Compound	Space group	Functional	Remark	B/G	Longitudinal sound velocity [km s⁻¹]	Shear wave velocity [km s⁻¹]	Debye sound velocity v_D [km s⁻¹]	θ_Debye [K]	κ_min [W/m·K]
Ca₂Ag₃Zn₄In	P4̄m2	DFT (r2SCAN)	metallic, and in good metals electrons carry most of the heat	7.42	3.43	1.16	1.32	143	0.42